NH2 on Cp-precovered Ru(0001) (1.3 Cp/nm²), surface cell area 1.59 nm²; optB88-vdW//rev-vdW-DF2 (remark: the same calculation in rev-vdW-DF2 missed its lab check on clean surfaces; the clean surface's cell may differ in width); change in adsorption energy from the clean surface (positive if weaker) 0.04 eV
the gas-phase reaction GeH3Et → GeH2Et + H; a collision-limit estimate on r2SCAN-D4//PBE0-D3(BJ) (remark: not checked against measurements); log10 of an upper bound on the high-pressure rate constant in s⁻¹ (200 °C) -21.1; log10 of an upper bound on the high-pressure rate constant in s⁻¹ (300 °C) -14.4; log10 of an upper bound on the high-pressure rate constant in s⁻¹ (400 °C) -9.8
ZnInGaO4 (R3m), Ce on Ga's site, with the pure elements as reservoirs; r2SCAN with HSE06 band edges (remark: not checked against measurements); formation energy with Fermi level in mid gap -3.50 eV; most stable charge with Fermi level in mid gap 1 e
H/Si(111) (1 ML, one H on each top Si), Hf atom (in Cl3Hf; bonded to 3 Cl, and to Si of the surface) of the adsorbed product of the step Si-H* + HfCl4 → Si-HfCl3* + HCl, coverage = 0.87/nm2; PBEsol ΔSCF on r2SCAN+rVV10 geometries (remark: its lab check passed, but had no case like this; its calibration, in a metal, may not carry over; the product may have lower forms; less sure, as electrons probably drifted into a level that the hole pulls down; less sure for a transition metal in a compound); core-level Hf 4f7/2 binding energy (from the vacuum level of the adsorbate-free surface, calibrated to one measured line) 21.45 eV
gaseous ReMe3, name: trimethylrhenium; binary-encounter-Bethe (BEB) theory on Hartree-Fock orbitals with an ωB97M-V threshold (remark: not checked against measurements; Hartree-Fock's electronic state may differ from DFT's); electron-impact ionization rate coefficient (Maxwellian electrons, kT = 2 eV) 9.1e-16 m³/s; electron-impact ionization rate coefficient (Maxwellian electrons, kT = 3 eV) 5e-15 m³/s; electron-impact ionization rate coefficient (Maxwellian electrons, kT = 5 eV) 2.6e-14 m³/s; electron-impact ionization rate coefficient (Maxwellian electrons, kT = 10 eV) 1.2e-13 m³/s
Cu2O(100) with 5.6×10¹⁴ cm⁻² bridging OH (copper native oxide model), MoCl5 adsorbed on a full inhibitor layer of acetic acid (bound by AcOH + OH* → C2H3O2* + H2O; 5.6 per nm²), less one molecule per cell,, A = 1.43 nm², P = 10 Pa; transition-state theory on HSE06-D3(BJ)//r2SCAN+rVV10 (remark: not checked against measurements; with estimated vibrations); log10 of the equilibrium fractional coverage by the intact molecule, ignoring reactions (400 °C) -2.3
Pt2Al3 (P-3m1, #164), atomic site-swapping disorder, LRO parameter 0.75, ordered = 1, random = 0; DFT (PBEsol); density 9.65 g/cm³; volume change from the perfect crystal with as many sites (uncertain by 0.5 points or more) 2.2 %
adsorbate-free Mo (110) facet, surface Mo atom (bonded to 10 Mo, and to O and Si of the adsorbate; 0.1 Å above the adsorbate-free surface's top heavy atom) beside intact adsorbed Si(OEt)4, coverage = 0.89/nm2; RPBE ΔSCF on r2SCAN+rVV10 geometries (remark: its lab check passed, but had no case like this; partly dissociated, with a bond stretched by over 18%); core-level Mo 3d5/2 binding energy (from the Fermi level, calibrated to one measured line) 227.77 eV; core-level Mo 3d5/2 binding-energy shift (relative to the substrate's own line) -0.12 eV
cyclo[C(CH2CH3)CH2CH2CH2CH]* -> cyclo[C(CH2CH3)CH2CH2CHCH]* + H* on Si-terminated CoSi2(111); RPBE//rev-vdW-DF2 (remark: the reactant is unbound in this method, so this means little); activation barrier from the adsorbed reactant 1.17 eV
clean NiAl(110) slab, surface Al atom (bonded to 6 Ni and 3 Al, and to N of the adsorbate; 0.2 Å above the adsorbate-free surface's top heavy atom) beside intact adsorbed SiH2(NMe2)2, coverage = 1.08/nm2; r2SCAN ΔSCF on r2SCAN+rVV10 geometries (remark: its lab check passed, but had no case like this); core-level Al 2p3/2 binding-energy shift (relative to the substrate's own line) 0.42 eV; initial-state part of the Al 2p3/2 shift (relative to the substrate's own line) 0.50 eV; final-state (screening) part of the Al 2p3/2 shift (relative to the substrate's own line) -0.08 eV
Σ27 (115)[1-10] symmetric tilt grain boundary in diamond-cubic Ge; r2SCAN meta-GGA (remark: not checked against measurements); work of separation to the crystal's plain, relaxed faces 2.21 J/m²; work of cleaving the perfect crystal on the boundary's planes 2.64 J/m²
Al0.67Sc0.33N in the sodium chloride structure with Be occupying 4.17% of the cation positions and O occupying 4.17% of the anion positions, fully relaxed, single Al30Sc16Be2N46O2 SQS; HSE06 on r2SCAN+rVV10 geometries (remark: the same calculation in r2SCAN+rVV10 missed its lab check); energy relative to the wurtzite phase 124.8 meV per formula unit
tantalum(IV) carbide (TaC) (Fm-3m, #225), substitutional W impurity at the Ta site (W_{Ta}), chemical-potential range limited by precipitation of the pure elements or by vacancies forming spontaneously, without other compounds as competing phases; PBEsol on r2SCAN geometries (remark: not checked against measurements); solution energy (Ta-rich, W from bulk W) 0.80 eV; solution energy (C-rich, W from bulk W) 0.37 eV
gaseous ZrHF3⁺, doublet, cation of: trifluorohydridozirconium; ωB97X-D3(BJ); Hirshfeld charge on the Zr atom 1.33 e; Hirshfeld charge on the H atom 0.21 e; Hirshfeld charge on each F atom -0.18 e; Hirshfeld spin population on the Zr atom 0.23; Hirshfeld spin population on the H atom 0.77; Hirshfeld spin population on each F atom 0.00
amorphous sp² network of BN, reaction B-N + HF → B-F + H-N of one molecule with one B-N bond, at one 1.51 Å bond picked for a low product, with the attacked B bonded to 3 N, and the leaving N to 3 B at angles of 105° and 135° to the bond, in the product; r2SCAN+rVV10 (remark: the glass is a bond-switching model; the molecule splits at another bond first); Bader charge of the attacked B 2.34 e; Bader charge of the leaving N -1.91 e; Bader charge of the molecule's F -0.86 e; Bader charge of the transferred H 0.42 e
a-InGaZnO (In:Ga:Zn = 1:3:6), O atom (neighbours Ga at 1.87 Å (which has 4 O), Zn at 1.92 Å (3 O), Zn at 1.95 Å (4 O), Zn at 2.14 Å (4 O)), undefected host, quenched structure no. 2, broadening width 1 eV, energies corrected to reproduce the experimental peak in ZnO; LAK with a full core hole on r2SCAN geometries (remark: such values missed their lab check; a learned potential made the glass); onset of the O K-edge absorption (where the cross-section reaches 0.25 Mb) 532.62 eV; centroid of the O K-edge absorption (over 528 to 548 eV) 538.99 eV; peak energy of the O K-edge absorption (1st of 2 peaks) 534.7 eV; peak energy of the O K-edge absorption (2nd of 2 peaks) 546.2 eV
gas-phase TiCl⁺ production via e⁻ + TiCl(NH2) → TiCl⁺ + NH2 + 2e⁻; ωB97M-V//ωB97X-D3(BJ) (remark: not checked against measurements); thermochemical threshold energy at 0 K 10.94 eV
germanium-doped Hf0.5Zr0.5O2 in the polar Pca2_1 phase, Ge on 6.25% of cation sites, (001) thin film under -2% biaxial strain, one quasirandom Hf15Zr15Ge2O64 supercell; DFT-LDA (remark: not checked against measurements); computed band gap (counting any defect levels) 3.68 eV
gas-phase electron-impact dissociative ionization ZrO + e⁻ → O⁺ + Zr + 2e⁻; ωB97M-V//ωB97X-D3(BJ) (remark: not checked against measurements; a ground state's spin is unsure; spin-contaminated; an atom's spin-orbit lowering may be too small); thermochemical threshold energy at 0 K 21.39 eV
elementary step *H2 + *Cl → *HCl + *H on the Si-terminated (011) surface of IrSi (lattice parameters b < a < c); RPBE//rev-vdW-DF2; activation barrier from the separately adsorbed reactants 1.05 eV
the aqueous cleavage of the Si-N bond of Si(NHSiH3)2(NH2)-NH2 (a cluster model of silicon nitride) by acid hydrolysis with H3O⁺, 3 further explicit waters, etchant at 1 mol/L, associative path; ωB97M-V/SMD//B3LYP-D4 (remark: this method missed its lab check; in ωB97M-V/SMD it lies below a neighboring minimum, so is no barrier from that side); Gibbs energy of the second transition state relative to the separated reactants (H transfer, 25 °C) -2.3 kJ/mol
copper (Cu) (Fm-3m, #225), freestanding 1.14-nm-thick (110)-oriented thin film, 9 ML, T = 300 K, I ∥ [001]; PBEsol on rescaled r2SCAN geometries (remark: not checked against measurements); ballistic conductance per width (Fermi level shifted by -0.2 eV) 13.9 G₀/nm; ballistic conductance per width (Fermi level shifted by -0.1 eV) 14.1 G₀/nm; ballistic conductance per width (Fermi level shifted by +0.1 eV) 14.3 G₀/nm; ballistic conductance per width (Fermi level shifted by +0.2 eV) 14.5 G₀/nm
non-crystalline In2O3, In atom (bonded to 4 O; to 5 O without the defect; 2.58 Å from the defect) at an O vacancy holding one H (charge +1; as H on metal; the missing O was bonded to 4 In; nearest metals In at 2.0 Å, In at 2.5 Å, In at 2.6 Å, In at 3.0 Å and In at 3.7 Å); HSE06 on r2SCAN geometries (remark: such values missed their lab check, which had only other elements; a learned potential made the glass); quadrupole coupling C_Q of ¹¹⁵In -326 MHz
monoclinic HfO2 (P21/c), Na migration by the interstitial mechanism, path: the lowest for long-range travel within one plane, charge +1; r2SCAN meta-GGA (remark: not checked against measurements); migration barrier 2.69 eV